DFT results

## ZnTe (space group F$\bar{4}$3m, cubic), cleavage fracture on (110) planes, interlayer spacing 2.16 Å at the cut, mixed Zn/Te termination on both faces
DFT-r2SCAN results
unrelaxed separation energy at an opening displacement of 0.15 Å: 0.039 J/m²
unrelaxed separation energy at an opening displacement of 0.3 Å: 0.130 J/m²
unrelaxed separation energy at an opening displacement of 0.45 Å: 0.250 J/m²
unrelaxed separation energy at an opening displacement of 0.6 Å: 0.380 J/m²
unrelaxed separation energy at an opening displacement of 0.8 Å: 0.550 J/m²
unrelaxed separation energy at an opening displacement of 1.05 Å: 0.737 J/m²